SnSiGe2 (space group P-4m2), neutral Sn vacancy (V_Sn), 32-atom simulation cell, with respect to the elemental phases; PET-MAD-S 1.6 (machine-learned potential); defect formation enthalpy ΔH_f 2.16 eV
Si2GeC (space group P-4m2), neutral Si-on-Ge antisite defect (Si_Ge), 32-atom simulation cell, with respect to the elemental phases; DFT (LDA); defect formation enthalpy ΔH_f -0.19 eV